r²SCAN run on PtAu (space group P63/mmc), (10-10) surface, 12.1 Å film finished: N(E) within ~0.4 eV of E_F = 0.668 states/eV per atom
r²SCAN run on orthorhombic SrAg2Al5 intermetallic (space group Immm), neutral Vac_Sr center, calculated in a cell of 32 atoms finished: average outward displacement of the defect's nearest neighbors = -0.025 Å, maximum change in position of a host atom = 0.083 Å